First-principles data

K3In2Br5 (I4/mmm), -1.2% (100) biaxial strain
functional: DFT (r2SCAN)
electron effective mass: 0.36 m_e

NaLiBeGeSe4 (I-4), +1% axial strain in the [001] direction
functional: DFT-PBEsol
electron effective mass: 0.65 m_e

Mg3Cd3S4Se2 (P3m1), +3% biaxial strain in the (0001) plane
functional: DFT-PBEsol
electron effective mass: 0.16 m_e

CsCdCO3H (P-6m2)
functional: vdW-DF-cx
electron effective mass: 0.32 m_e